InGaZnO4 with an amorphous structure, H atom (neighbours In at 1.87 Å (which has 5 O), In at 2.09 Å (4 O); nearest O at 2.65 and 2.73 Å) at an O vacancy holding one H (charge 0; as H on metal; the missing O was bonded to 1 In, 1 Ga and 1 Zn; nearest metals In at 1.9 Å, Zn at 2.0 Å, Ga at 2.3 Å, In at 2.8 Å and In at 3.5 Å) / DFT (r2SCAN) (remark: not checked against measurements; a learned potential made the glass; it may ionize in a larger cell; this form is never the stable one in HSE06) / isotropic hyperfine constant A_iso of ¹H 124 MHz / principal value of A(¹H) with the smallest magnitude 118 MHz / second-strongest principal hyperfine coupling to the hydrogen-1 nucleus 119 MHz / A_max(¹H) (hyperfine principal value of largest magnitude) 134 MHz